{"compound": "As dangling bond (backed by two Ga and one As) with added F near the interface of Al2O3 on As-terminated GaAs(001)", "system": "in GaAs, 1.2 Å from the lower As-terminated GaAs(001)/Al2O3 interface (no. 2)", "method": "HSE06 hybrid DFT", "remark": "one site in one model; shallow levels aren't counted; a lower structure may be missing; the passivant doesn't stay bonded at the defect; the defect moves or rebonds away from this site; its depth differs with its charge", "stable charge with the Fermi level at the VBM of GaAs [e]": 0.00, "stable charge with the Fermi level at the CBM of GaAs [e]": -2}